Computed values

| compound | space group | method | HSE06 hydrostatic gap deformation potential ∂Eg/∂ln V [eV] | dE_g/dP (HSE06) [meV per GPa] |
|---|---|---|---|---|
| ScAl₃C₃ | Pbca | HSE06, on r2SCAN's cells | 0.85 | -4.8 |
| ZnAl₆SiP₈ | Imm2 | HSE06, on LAK's cells | -1.05 | 11.6 |